Simulation summary

zinc-blende Si0.5Ge0.5 (F-43m); DFT-PBE; shear modulus (Hill average): 56.21 GPa; Young's modulus (Hill average): 134.5 GPa; energy relative to the Pm structure: -8.68 meV/atom; Poisson's ratio (Hill average): 0.197; Vickers hardness (empirical estimate): 8.488 GPa